First-principles data

NiSe4S2F2 (Cm)
functional: rev-vdW-DF2
mean nearest-neighbour (NN) distance of selenium for a coordination number of 2: 2.336 Å

Te4O4SeS3 (Cm)
functional: HSE06+D3
mean nearest-neighbour (NN) distance of selenium for a coordination number of 2: 2.604 Å
mean nearest-neighbour (NN) distance of sulfur for a coordination number of 2: 2.485 Å

Ga2Al2Te3Se3 (P1)
functional: HSE
mean nearest-neighbour (NN) distance of selenium for a coordination number of 2: 2.459 Å

Fr2MgSeS (Ima2)
functional: HSE
mean nearest-neighbour (NN) distance of selenium for a coordination number of 2: 2.616 Å

K4Pd2TeSe3 (Cm)
functional: HSE
mean nearest-neighbour (NN) distance of selenium for a coordination number of 2: 2.505 Å
mean nearest-neighbour (NN) distance of tellurium for a coordination number of 2: 2.610 Å

Cd2Be4Se5S (P1)
functional: HSE
mean nearest-neighbour (NN) distance of selenium for a coordination number of 2: 2.244 Å

Ge2SbTe2Se (Pm)
functional: r²SCAN+rVV10
mean nearest-neighbour (NN) distance of selenium for a coordination number of 2: 2.527 Å
mean nearest-neighbour (NN) distance of tellurium for a coordination number of 2: 2.755 Å

RbAlSe2 (C2/c)
functional: HSE
mean nearest-neighbour (NN) distance of selenium for a coordination number of 2: 2.390 Å

K2CdGeSe2S2 (C2)
functional: HSE
mean nearest-neighbour (NN) distance of selenium for a coordination number of 2: 2.538 Å
mean nearest-neighbour (NN) distance of sulfur for a coordination number of 2: 2.411 Å

Cs4Li4Se3S (Cm)
functional: HSE
mean nearest-neighbour (NN) distance of selenium for a coordination number of 2: 2.335 Å
mean nearest-neighbour (NN) distance of sulfur for a coordination number of 2: 2.215 Å